With GW (G₀W₀@PBEsol), we obtain for SrTiO3 (Amm2, No. 38) a calculated direct gap Eg,dir of 4.112 eV. Experimentally, SrTiO3 (Pm-3m) has a smallest direct gap of 3.74 eV (photoelectrolysis quantum efficiency).
With HSE06, we obtain for LaScAl2O6 (R32, No. 155) a calculated direct gap Eg,dir of 5.524 eV.